- Ba$_3$SnTe$_4$ (barium tin telluride) in Pmm2: DFT (r2SCAN) density 5.135 g/cm3, avg. NN distance r$_{NN}$ 3.330 Å, lattice parameter a 4.859 Å, length of lattice vector b 13.84 Å, cell length c 5.007 Å, average distance from the Te site to the atoms in its nearest-neighbour shell 3.444 Å
- W3Ta7 in C2/m: DFT (r2SCAN) density 17.41 g/cm3, avg. NN distance r$_{NN}$ 2.799 Å, lattice parameter a 13.83 Å, length of lattice vector b 4.617 Å, cell length c 5.645 Å, lattice parameter β (conventional cell) 105.8 degrees
- LaPd4Zn in P-6m2: DFT (r2SCAN) density 9.518 g/cm3, avg. NN distance r$_{NN}$ 2.728 Å, lattice parameter a 5.457 Å, cell length c 4.262 Å, minimum distance from Pd to any other atom 2.639 Å
- C1 Te2 in P4$_1$2$_1$2, at p = 2 GPa: r2SCAN+rVV10 density 6.441 g/cm3, avg. NN distance r$_{NN}$ 2.186 Å, minimum distance from Te to any other atom 2.186 Å
- As1 B3 N2 in P3m1: DFT (r2SCAN) density 4.496 g/cm3, avg. NN distance r$_{NN}$ 1.635 Å, lattice parameter a 2.851 Å, cell length c 7.102 Å, mean distance d$_{avg}$ of the 4 nearest atoms from the N site 1.677 Å
- InSbS2 in C2/m: hybrid DFT (HSE06) density 4.668 g/cm3, avg. NN distance r$_{NN}$ 2.526 Å, lattice parameter a 16.65 Å, length of lattice vector b 3.946 Å, cell length c 6.524 Å, lattice parameter β (conventional cell) 93.15 degrees
- C6H8N8Se8 in C2/m, at 3 GPa: r2SCAN+D3(BJ) density 3.682 g/cm3, avg. NN distance r$_{NN}$ 1.437 Å, average distance from the Se site to the atoms in its nearest-neighbour shell 2.096 Å
- Hf2TaTe6 in C2/m: r2SCAN+rVV10 density 8.151 g/cm3, avg. NN distance r$_{NN}$ 2.840 Å, lattice parameter a 15.18 Å, length of lattice vector b 3.871 Å, cell length c 9.566 Å, lattice parameter β (conventional cell) 109.2 degrees
- LiK2F6 in P-62m: DFT (r2SCAN) density 2.670 g/cm3, avg. NN distance r$_{NN}$ 2.198 Å, lattice parameter a 6.505 Å, cell length c 3.380 Å, mean distance d$_{avg}$ of the 6 nearest atoms from the K site 2.690 Å
- Mn$_3$FeCo$_2$Ni$_6$ intermetallic in Pmm2: DFT-PBEsol density 8.920 g/cm3, avg. NN distance r$_{NN}$ 2.424 Å, lattice parameter a 3.544 Å, length of lattice vector b 4.902 Å, cell length c 7.401 Å, mean distance d$_{avg}$ of the 12 nearest atoms from the Co site 2.465 Å
- As3 Bi1 Te6 in P2$_1$/m: DFT (r2SCAN) density 5.889 g/cm3, avg. NN distance r$_{NN}$ 2.756 Å, lattice parameter a 10.83 Å, length of lattice vector b 4.137 Å, cell length c 15.20 Å, lattice parameter β (conventional cell) 96.70 degrees
- Ba$_2$La$_2$O$_5$ (barium lanthanum oxide) in P2$_1$/c: DFT (r2SCAN) density 6.438 g/cm3, avg. NN distance r$_{NN}$ 2.417 Å, lattice parameter a 7.290 Å, length of lattice vector b 7.156 Å, cell length c 7.077 Å, lattice parameter β (conventional cell) 117.9 degrees
- HfTi$_2$S$_6$ (hafnium titanium sulfide) in C2/m: DFT (r2SCAN) density 4.113 g/cm3, avg. NN distance r$_{NN}$ 2.398 Å, lattice parameter a 12.10 Å, length of lattice vector b 4.619 Å, cell length c 7.975 Å, lattice parameter β (conventional cell) 122.3 degrees
- CsKNa2Zn4P4 in I4mm: DFT (r2SCAN) density 3.605 g/cm3, avg. NN distance r$_{NN}$ 2.703 Å, lattice parameter a 5.778 Å, cell length c 16.65 Å, mean distance d$_{avg}$ of the 4 nearest atoms from the Zn site 2.497 Å
- W$_3$SnSe$_8$ (tungsten tin selenide) in P$\bar{6}$m2: r2SCAN+D3(BJ) density 8.284 g/cm3, avg. NN distance r$_{NN}$ 2.583 Å, lattice parameter a 3.387 Å, cell length c 26.27 Å, mean distance d$_{avg}$ of the 6 nearest atoms from the Sn site 2.684 Å
- Pd$_7$Cu intermetallic in Fmmm: DFT-PBEsol density 11.81 g/cm3, avg. NN distance r$_{NN}$ 2.690 Å, lattice parameter a 5.429 Å, length of lattice vector b 7.702 Å, cell length c 10.88 Å, mean distance d$_{avg}$ of the 12 nearest atoms from the Pd site 2.720 Å
- Pb$_2$HfS$_4$ (lead hafnium sulfide) in Pbam: DFT (r2SCAN) density 6.791 g/cm3, avg. NN distance r$_{NN}$ 2.619 Å, lattice parameter a 7.419 Å, length of lattice vector b 12.35 Å, cell length c 3.848 Å, mean distance d$_{avg}$ of the 7 nearest atoms from the Pb site 3.085 Å
- Al2 In1 Pb2 Pt1 Sr3 in Amm2: DFT (r2SCAN) density 7.153 g/cm3, avg. NN distance r$_{NN}$ 2.981 Å, lattice parameter a 4.632 Å, length of lattice vector b 13.27 Å, cell length c 7.861 Å, mean distance d$_{avg}$ of the 9 nearest atoms from the Pb site 3.259 Å
- F4 Ge1 Mn1 in R$\bar{3}$m: r2SCAN+rVV10 density 4.553 g/cm3, avg. NN distance r$_{NN}$ 2.236 Å, lattice parameter a 3.769 Å, cell length c 18.11 Å, mean distance d$_{avg}$ of the 3 nearest atoms from the F site 2.281 Å
- CsFeSb (cesium iron antimonide) in P4/nmm, at p = 2 GPa: DFT-PBEsol density 6.381 g/cm3, avg. NN distance r$_{NN}$ 2.865 Å, shortest Cs nearest-neighbour distance 3.524 Å, longest Cs bond length in the first coordination shell 3.524 Å, ΔV/V -26.19 %
- MgLa2PbO6 in R-3: hybrid DFT (HSE06) density 7.458 g/cm3, avg. NN distance r$_{NN}$ 2.137 Å, lattice parameter a 5.808 Å, cell length c 13.84 Å, mean distance d$_{avg}$ of the 6 nearest atoms from the Mg site 2.077 Å
- Cu2 Mg1 O2 Se2 Sr2 in I4/mmm: DFT-PBEsol density 5.825 g/cm3, avg. NN distance r$_{NN}$ 2.353 Å, lattice parameter a 4.043 Å, cell length c 18.01 Å, mean distance d$_{avg}$ of the 4 nearest atoms from the Mg site 2.022 Å
- TaV3B4 in P-1: DFT (r2SCAN) density 8.132 g/cm3, avg. NN distance r$_{NN}$ 2.024 Å, lattice parameter a 5.322 Å, length of lattice vector b 5.338 Å, cell length c 6.219 Å
- Ir$_3$Si$_4$ (iridium silicide) in R$\bar{3}$m: DFT-PBEsol density 10.79 g/cm3, avg. NN distance r$_{NN}$ 2.402 Å, lattice parameter a 3.725 Å, cell length c 26.47 Å, mean distance d$_{avg}$ of the 8 nearest atoms from the Ir site 2.516 Å; vs lab value: Ir3Si4 (Rh3Si4 type, Pnma): density 11.36 g/cm³ (powder, X-ray density)